Computed values

low-density a-InGaZnO4 (ρ = 5.24 g/cm³), O atom (bonded to 3 In and 1 Zn; 3.51 Å from the defect) at an O vacancy holding one H (charge -1; as H on metal; the missing O was bonded to 2 In and 1 Ga; nearest metals In at 1.6 Å, In at 2.0 Å, In at 2.9 Å, In at 3.5 Å and Ga at 3.5 Å) by LAK on r2SCAN geometries (remark: such values missed their lab check; a learned potential made the glass; metals trap two of the electrons, and in HSE06 such forms are almost never as stable as charge +1) => quadrupole coupling C_Q of ¹⁷O 1.78 MHz